Computed values

Calculations on the etch step *AlF + *NH + HCl(g) → *AlF-Cl + *NH-H (HCl splitting its H-Cl bond over AlF and NH) on AlN(10-10) with each surface Al terminated by one F and each surface N by one H (0.93 nm² cell) with rev-vdW-DF2//r²SCAN+rVV10 (remark: not checked against measurements; other bonds change too) yield a reaction energy (from the separated reactants to the product, at the best site found) of 1.42 eV.